First-principles data

According to HSE, the (100) surface of ZrRhCuSi2 (I-4m2) (5.6 Å thin film) has a D(E) averaged from about 0.2 eV below to about 0.2 eV above EF of 0.647 states/eV per atom.

At the HSE level, the (0001) surface of RbMo3Se3 (P63/m) (8.9 Å film) shows a VBM depth below vacuum of 4.72 eV.

According to r2SCAN+rVV10, Ti substituting for Bi in GeBi2Te4 (R-3m) (1 in 8) has a total spin moment per cell of 1 μ_B and a maximum spin magnetic moment on a single atom of 1.002 μ_B.

According to HSE12s, the point defect Br_Te (next to 3 Bi) in a sheet of BiSbSeTe2 (doped with 12.5% bromine) has a theoretical max. energy gap near EF of 0.808 eV and a theoretical occupied-unoccupied gap of 0.000 eV.

At the GGA-PBEsol level, CoNi3B2 (Fmm2) shows an a-axis lattice constant of 4.185 Å, a lattice parameter b of 6.954 Å, a lattice parameter c of 6.964 Å, a D_calc of 8.411 g cm⁻³, an average nearest-neighbor distance ⟨dNN⟩ of 2.101 Å and a Co–neighbour distance averaged over the 15 closest atoms of 2.437 Å.

According to HSE, the (010) surface of ordered Mg0.2Cd0.2Zn0.6Te (Cm) (4.4 Å thin film) has a conduction band minimum below the vacuum level of 2.83 eV.

According to PET-MAD-S 1.6 (machine-learned potential), the point defect V_Pt[0] (next to 2 Au, 8 Pt and 2 Sn) in Pt6AuSn (P4/mmm) (32-site supercell, all Δμ = 0 relative to the elemental phases) has an E_f of 1.04 eV.

According to GGA-PBEsol, the (001) surface of BaAg2HfSe4 (I222) (12.8 Å thin film) has a conduction band minimum below the vacuum level of 3.86 eV.

According to SCAN, the point defect Ti_Ni[0] (site 1 of 4) in Ti3MoNi4Si4 (Pm) (supercell size: 24 atoms) has a D(E) averaged from about 0.4 eV below to about 0.4 eV above EF of 0.614 states/eV per atom.

At the GGA-PBEsol level, a neutral Mo vacancy in LiLa2MoO6 (P21/c) (40-atom cell, from the pure elements) shows an E_f of 6.37 eV.

According to PET-OMAD-S (machine-learned potential), Ca3Hg2P4 (C2/m) has a shear modulus (VRH average) of 31.07 GPa, a VRH Young's modulus of 78.70 GPa, a highest Γ-point phonon frequency of the simulation cell of 401.6 cm⁻¹, a Poisson's ratio (Hill) of 0.267, a polycrystalline P-wave velocity of 4.183 km/s and a transverse sound velocity vt of the polycrystalline aggregate of 2.360 km/s.

At the r2SCAN+D4 level, the (100) surface of SrCuSF (P4/nmm) (5.8 Å thin film) shows a VBM depth below vacuum of 3.37 eV.